Computed values

## CdCN2 (I-42d), (110) surface, 3.4 Å film
r²SCAN+D3(BJ) results
CBM depth below vacuum: 2.7 eV

## CSi5 (P-3m1), neutral C vacancy, 36 atoms/cell
GFN1-xTB (tight binding) results
N(E) within ~0.4 eV of EF: 0.207 states/eV per atom

## Mo2S5Se3Ta2 (P3m1), neutral S-on-Se antisite (site 2 of 3), 48 atoms/cell
HSE06+D3(BJ) results
remark: doubtful: the cells may differ in a second way, such as a distortion that only some of them made, so their differences needn't come from the stated change
N(E) within ~0.4 eV of EF: 0.275 states/eV per atom

## BaVNiP2 (I-4m2)
DFT-HSE06 results
calculated bandgap energy: 0.0 eV

## CaLaSi2 (Cmcm)
MACE-MPA-0 (machine-learned potential) results
bulk modulus: 56 GPa

## GeHf2N (P6_3/mmc), C-on-N substitution, 1/8 substitution
DFT-r2SCAN results
cell length a: 3.242 Å
lattice parameter c: 13.40 Å
mean distance between the dopant and its 6 nearest neighbours: 2.255 Å
volume change per atom: 0.489 %

## NSnZr3 (Cmcm), Al-on-Sn substitution, 1/6 substitution
DFT-HSE06 results
substitution energy: 0.1 eV

## Y8C3NSe4 (R-3m), Zr substituting for Y (next to 2 C and 1 N), 12.5% Zr
r²SCAN+SOC results
N(E) within ~0.4 eV of EF: 0.252 states/eV per atom

## InMgRh4Zn2 (P4/mmm), Cd-on-Mg substitution, 1/4 substitution
DFT-r2SCAN results
N(E) within ~0.4 eV of EF: 0.485 states/eV per atom

## Au2Y3Zn(110) surface (P4/mmm), 10.1 Å thick layer
DFT-r2SCAN results
N(E) within ~0.2 eV of EF: 0.712 states/eV per atom

## Sc2AlSi2 (Immm), neutral Al vacancy, 40-atom cell, from the pure elements
PET-OMat-S (machine-learned potential) results
formation energy E_f: 1.4 eV

## Al10Cu2Mo3W (Cmmm), neutral Cu vacancy, 32-atom supercell, elemental reference states
PET-OMat-S (machine-learned potential) results
formation energy E_f: 1.3 eV